DFT results

With DFT-r2SCAN, we obtain for MgZrIrIn (F-43m) (+1.5% (001) biaxial strain) a calculated minimum direct energy gap of 1.493 eV.
With MACE-MPA-0 (machine-learned potential), we obtain for HgAsP (R3m) (remark: doubtful: it relaxed to a cell whose proportions differ from the given one's by over 8%) a wavenumber of the lowest-lying optical phonon at the Brillouin zone centre (negative if imaginary) of 20.77 cm^-1.
Calculations on FeTaCSe2 (P3m1) with sX-LDA yield a calculated E_gap of 0.0 eV.
Calculations on CdAl4As4Te (R3m) (in the unit cell of CdAl4P4Te) with DFT-HSE06 yield a calculated minimum direct energy gap of 1.961 eV.
Calculations on hexagonal vanadium diboride (+1.5% [0001] uniaxial strain) with PBEsol+DMFT yield a maximum dynamically screened moment of a d shell in the paramagnetic state of 0.158 μ_B, a highest instantaneous on-site magnetic moment of the d electrons of 1.767 μ_B and a m*/m_band of 1.199.
With PET-OMat-S (machine-learned potential), we obtain for Mg3Cd3Pt4Au2 (I4/mmm) a polycrystalline shear modulus in the Voigt-Reuss-Hill approximation of 39.39 GPa, a VRH-averaged elastic modulus E of 105.9 GPa, a Γ-point frequency of the computational cell's topmost phonon branch of 252.0 cm^-1, a mixing enthalpy with respect to P4/mmm Mg3Pt2Au and P4/mmm Cd3Pt2Au of -6.196 meV atom⁻¹, a Poisson's ratio (Voigt–Reuss–Hill average) of 0.344 and an isotropic aggregate V_P of 3.631 km s⁻¹.
When Sr (Fm-3m) is measured, the shear modulus is 6.08 GPa. When Sr (fcc, Fm-3m) is measured, the Young's modulus is 15.7 GPa (300 K, annealed). Calculations on hcp strontium (P6_3/mmc) with DFT-PBEsol yield a DOS within ~0.2 eV of E_F of 1.548 states/eV per atom, an average Fermi velocity of 2.306 10⁵ m/s, a polycrystalline shear modulus in the Voigt-Reuss-Hill approximation of 6.73 GPa, a VRH-averaged elastic modulus E of 17.01 GPa, an elastic constant C11 of 21.19 GPa and an elastic constant C12 of 10.53 GPa.
With PBEsol+DMFT, we obtain for W2RuPt (Cmmm) a calculated E_gap of 0.0 eV.